{"compound": "ordered Nb₃Sn₀.₂₅Ge₀.₇₅", "space_group": "R3̄c", "method": "r²SCAN", "net magnetic moment μ [μB/atom]": 0.00}
{"compound": "Cu₂In₅O₄Cl₄", "space_group": "Pmmn", "method": "r²SCAN", "net magnetic moment μ [μB/atom]": 0.00}
{"compound": "Rb₄Zn₇Pb₆Sb₁₀", "space_group": "R3c", "method": "HSE06", "net magnetic moment μ [μB/atom]": 0.00}
{"compound": "BiCuO2", "space_group": "R-3m", "method": "r2SCAN+U", "net magnetic moment μ [μB/atom]": 0.00}